DFT results

According to rev-vdW-DF2, the reaction Ir(CH2CHCHCH2)(Cp)* → Ir(CH2CHCCH2)(Cp)* + H* on Ir(211) precovered with 7.7 O per nm² (1.82 nm² cell) (remark: this method missed its lab check on clean surfaces' barriers; the barrier may be too high, as the path starts above the reactants' lowest state; the clean surface was searched harder than the layer; it binds differently on the clean surface) has a transition-state destabilization relative to the clean surface, both energies referenced to the gas (positive = less stable) of 3.22 eV.
According to RPBE//rev-vdW-DF2, the reaction Ru(CH3)Cp(CO)2* → RuCp(CO)2* + CH3* on Ru(0001) precovered with 6.3 CH3 per nm² (surface cell area 1.59 nm²) (remark: the layer rearranges into a higher form than its reference, and a lower one may exist; the search may have missed a lower arrangement of the layer) has a transition-state destabilization relative to the clean surface, both energies referenced to the gas (positive = less stable) of 2.56 eV.
According to optB88-vdW//rev-vdW-DF2, the reaction MoOF₄* + Al* → MoOF₃* + AlF* on Mo(110) precovered with 14.3 Al per nm² (surface cell area 1.12 nm²) (remark: the same calculation in rev-vdW-DF2 missed its lab check on clean surfaces' barriers; the saddle has no imaginary mode on a rigid slab) has a transition-state destabilization relative to the clean surface, both energies referenced to the gas (positive = less stable) of 1.10 eV.